{"formula": "NaScTe2", "sg": "I4/mcm", "case": "at 1 GPa", "xc": "PBE+D3(BJ)", "directional harmonic mean hole mass ⟨1/mh*⟩⁻¹ [m_0]": 0.507}
{"formula": "ordered Ge0.5Si2.5N4", "sg": "I-4", "case": "-2% biaxial strain in the (110) plane", "xc": "GLLB-SC", "remark": "doubtful", "directional harmonic mean hole mass ⟨1/mh*⟩⁻¹ [m_0]": 1.438}
{"formula": "Cd3STe2", "sg": "Cm", "case": "-2.4% biaxial strain in the (001) plane", "xc": "r²SCAN", "directional harmonic mean hole mass ⟨1/mh*⟩⁻¹ [m_0]": 0.232, "strain energy [meV/atom]": 8.682, "mean biaxial stress (tension positive) [GPa]": -1.695}
{"formula": "elpasolite caesium lithium yttrium chloride", "case": "-1% uniaxial strain along [110]", "xc": "optB88-vdW", "remark": "doubtful", "directional harmonic mean hole mass ⟨1/mh*⟩⁻¹ [m_0]": 1.551}
{"formula": "Au4LaRbO8", "sg": "I-4", "xc": "PBEsol", "remark": "doubtful", "directional harmonic mean hole mass ⟨1/mh*⟩⁻¹ [m_0]": 3.159}
{"formula": "Al2GaIn3N6", "sg": "Cm", "case": "+1% biaxial strain in the (100) plane", "xc": "PBE+D3", "directional harmonic mean hole mass ⟨1/mh*⟩⁻¹ [m_0]": 0.342}
{"formula": "Mg2Pb4S5Se", "sg": "P3m1", "xc": "PBE", "directional harmonic mean hole mass ⟨1/mh*⟩⁻¹ [m_0]": 1.247}
{"formula": "InScYN3", "sg": "P3m1", "xc": "LDA", "remark": "doubtful", "directional harmonic mean hole mass ⟨1/mh*⟩⁻¹ [m_0]": 0.414}
{"formula": "β-trisilicon tetranitride", "sg": "P63/m", "case": "+1.5% uniaxial strain along [0001], other dimensions held", "xc": "GFN1-xTB (tight binding)", "directional harmonic mean hole mass ⟨1/mh*⟩⁻¹ [m_0]": 1.686, "strain energy [meV/atom]": 2.933, "uniaxial stress σ (positive in tension) [GPa]": 5.457}
{"formula": "ordered In0.5GaAl0.5O3", "sg": "Cm", "case": "-3% uniaxial strain along [100]", "xc": "PBE", "remark": "doubtful", "directional harmonic mean hole mass ⟨1/mh*⟩⁻¹ [m_0]": 2.843}
{"formula": "In4SiGe3O14", "sg": "R-3m", "xc": "PBE", "remark": "doubtful", "directional harmonic mean hole mass ⟨1/mh*⟩⁻¹ [m_0]": 3.924}
{"formula": "ZrAl2BaO6", "sg": "P21/m", "case": "on the lattice of BaAl2TiO6", "xc": "PBE", "directional harmonic mean hole mass ⟨1/mh*⟩⁻¹ [m_0]": 1.431}
{"formula": "ordered Hf0.75Zr0.25S2", "sg": "C2/m", "case": "+3% uniaxial strain along [001], other dimensions held", "xc": "PBE+D3(BJ)", "directional harmonic mean hole mass ⟨1/mh*⟩⁻¹ [m_0]": 0.700, "strain energy [meV/atom]": 8.111, "uniaxial stress σ (positive in tension) [GPa]": 4.046}
{"formula": "ordered Mg0.5Zn0.5S0.5Se0.5", "sg": "P3m1", "xc": "PBEsol", "directional harmonic mean hole mass ⟨1/mh*⟩⁻¹ [m_0]": 0.498}
{"formula": "Al3P2As", "sg": "P3m1", "xc": "LDA", "directional harmonic mean hole mass ⟨1/mh*⟩⁻¹ [m_0]": 0.309, "arithmetic mean of the Voigt and Reuss shear moduli [GPa]": 47.06, "isotropic Young's modulus in the Voigt–Reuss–Hill (VRH) scheme [GPa]": 118.9, "elastic stiffness coefficient c11 [GPa]": 155.6, "elastic stiffness coefficient c12 [GPa]": 52.59}
{"formula": "Hg2WO4", "sg": "C2/c", "xc": "r2SCAN+rVV10", "directional harmonic mean hole mass ⟨1/mh*⟩⁻¹ [m_0]": 0.594}